Simulation summary

r²SCAN + spin-orbit coupling run on NH4Be(NH3)F3·NH3 [P212121] finished: r2SCAN gap with the coupling = 5.81 eV
r²SCAN + spin-orbit coupling run on Na2LaAcSe4 [P2/m] finished: r2SCAN gap with the coupling = 2.47 eV